According to r2SCAN+rVV10, the reaction Si-N + HCl → Si-Cl + H-N of one molecule with one Si-N bond in Si₂N₂O (amorphous) (at one 1.87 Å Si–N bond selected for a low-energy product, attacked Si coordinated by 1 O and 3 N, leaving N by 3 Si at 89° and 153° to that bond) (remark: not checked against measurements; a learned potential made the glass) has a ΔE(free molecule + empty glass → pre-reaction complex) of 0.12 eV.